Task: estimate the r²SCAN result for Ta3TiW2C3 (P3m1, #156).
Answer: mean atomic volume 13.2 Å³ per atom

Task: estimate the PBEsol result for Co3AsO8 (R-3m, #166) (under 5 GPa pressure).
Answer: near-Fermi-level density of states (DOS, window half-width ≈ 0.4 eV) 0.696 states/eV per atom, spin polarization ratio near the Fermi energy -62.12 % and maximum local spin moment 0.496 Bohr magnetons

Task: estimate the PBEsol result for Cu2ZnSiSe4 (Pmn21) (at 0.5 GPa).
Answer: calculated direct band gap 0.513 eV
In the lab, Cu2ZnSiSe4 (wurtz-stannite, Pmn21) at ambient pressure shows a smallest direct gap of 2.35 eV (300 K).

Q: What does SCAN give for YO2 (P42/mnm)?
A: The near-Fermi-level density of states (DOS, window half-width ≈ 0.2 eV) is 1.776 states/eV per atom.

Task: estimate the PBEsol result for Nb3W4Mo (P4/mmm, #123) (uniaxial strain ε = -3% along [110]).
Answer: mean atomic volume 16.1 Å³ per atom

Task: estimate the HSE06+D3(BJ) result for C7H5NS5 (P-1).
Answer: calculated direct band gap 1.938 eV

Task: estimate the r²SCAN result for WRh3 (I4/mmm, #139).
Answer: S-wave velocity of the polycrystalline material 3.356 km s⁻¹ and elastic Debye temperature θ_D 460.6 K

Task: estimate the r²SCAN result for Lu2NbVO8 (C2, #5).
Answer: optical absorption threshold at 10 per micron 3.484 eV, reflectance at 589 nm 17.15 %, index of refraction at 589 nm 2.414, k (589 nm) 0.000, index of refraction at 193 nm 2.302 and k (193 nm) 0.971

Q: What does LDA give for V2CrS4Se2 (P3m1, #156) (remark: doubtful: it includes the strain energy of another functional's geometry)?
A: The E_f is -0.87 eV/atom.

Q: What does r2SCAN+D3(BJ) give for C14H16N2O6 (P-1, #2) (under 2 GPa pressure)?
A: The largest H–ligand distance in the first coordination shell is 1.097 Å and the dilatation ΔV/V is -9.474 %.

Q: What does r²SCAN give for BaCaRuAlO6 (F-43m) (remark: not the ground state)?
A: The mean atomic volume is 11.6 Å³ per atom.

Q: What does PBEsol give for CuGa2Te4 (C2, #5)?
A: The near-Fermi-level density of states (DOS, window half-width ≈ 0.4 eV) is 0.480 states/eV per atom and the energy per atom referenced to the I-42m atomic arrangement is -4.684 meV atom⁻¹.

Task: estimate the SCAN result for LaLiCdAs2 (P3m1, #156) (under biaxial strain of -0.75% in the (0001) plane).
Answer: hole conductivity effective mass (directional harmonic mean) 0.251 m₀

Task: estimate the BEEF-vdW result for AuCu2Li (I-4m2, #119).
Answer: E_f -0.20 eV/atom

Q: What does PET-OMAD-S (machine-learned potential) give for Hf4Pt2In5 (P2/m, #10) (under biaxial strain of -0.75% in the (001) plane)?
A: The mean atomic volume is 20.4 Å³ per atom.

Q: What does MACE-MPA-0 (machine-learned potential) give for Sc3TaCo4 (P4/mmm, #123)?
A: The Hill shear modulus is 60.31 GPa, the modulus of elasticity (Hill average) is 157.1 GPa, the elastic stiffness coefficient c11 is 241.6 GPa, the elastic stiffness coefficient c12 is 89.49 GPa, the elastic stiffness coefficient c13 is 82.85 GPa and the elastic stiffness coefficient c33 is 202.2 GPa.

Q: What does r²SCAN give for CsFeO6I (P312, #149) (under 5 GPa pressure)?
A: The optical absorption threshold at 10 per micron is 2.732 eV, the index of refraction at 589 nm is 2.333, the k (589 nm) is 0.001 and the index of refraction at 193 nm is 1.430.

Q: What does r²SCAN give for ordered ZnS0.125Se0.25Te0.625 (Pmm2, #25)?
A: The mean atomic volume is 25.8 Å³ per atom.

Task: estimate the PBEsol result for Mn2C (Pnnm, #58) (parallel magnetic moments).
Answer: lattice parameter a 4.340 Å, unit cell dimension b 4.609 Å, c 2.783 Å, D_calc 7.270 g/cm³ and mean nearest-neighbour distance 1.910 Å

Task: estimate the r²SCAN result for In3Al2B3P8 (P222, #16).
Answer: lattice parameter a 5.217 Å, unit cell dimension b 5.261 Å, c 10.80 Å, D_calc 3.800 g/cm³, mean nearest-neighbour distance 2.177 Å and shortest bond length from P to its first coordination sphere 2.008 Å

Task: estimate the optB88-vdW result for Mo4Rh8Co3Ni (Cm, #8) (under biaxial strain of +2% in the (010) plane).
Answer: calculated electronic band gap 0.00 eV

Task: estimate the r²SCAN result for CoRh3As4P4 (P1, #1).
Answer: electron effective mass m* 1.02 m₀

Q: What does PBEsol+SOC give for HoIr3Cu2 (P6/mmm, #191) (in the HoCo3Cu2 lattice)?
A: The calculated electronic band gap is 0.00 eV.

Q: What does rSCAN give for HfAg (P4/nmm)?
A: The reflectance at 589 nm is 55.76 %, the index of refraction at 589 nm is 3.802, the k (589 nm) is 3.364, the index of refraction at 193 nm is 1.779 and the k (193 nm) is 1.784.